{"compound": "GaN", "system": "Fe_Ga-V_Ga associate, M_tot = 6 μ_B at q = -2, M_tot = 5 μ_B at q = -3, metastable state at q = -3", "method": "DFT-HSE06", "remark": "the spin is unsure", "total mass-weighted distortion ΔQ (-2/-3) [amu^½ Å]": 1.66, "largest single-atom relaxation between charge states -2 and -3 [Å]": 0.10}
{"compound": "interstitial H near the interface of pseudomorphic Al0.5Ga0.5N on GaN(0001)", "system": "0.1 Å into the Al0.5Ga0.5N from interface 2, the N face, (000-1), of GaN against Al0.5Ga0.5N, bonded to 1 Ga + 1 N at charge +1, bonded to 2 Al + 1 Ga at charge -1", "method": "DFT-HSE06", "remark": "one site in one model; this method missed its lab check; includes rebonding", "mass-weighted distortion ΔQ (+1/-1) [amu^½ Å]": 7.5}